Computed values

Calculations on Sr4PtO6 in R-3c with PBEsol yield an energy of formation of -2.35 eV/atom.
Calculations on Y6Pt7Ag in R-3 with MS2 yield an energy of formation of -1.05 eV/atom.
With r2SCAN, we obtain for a (101) slab of Lu2SnS4 in Pnma an adsorption energy of H2O by r2SCAN of -1.63 eV.
Calculations on a (01-12) slab of Pb3As2S8 in R-3c with r2SCAN yield a surface energy of 0.13 J/m2.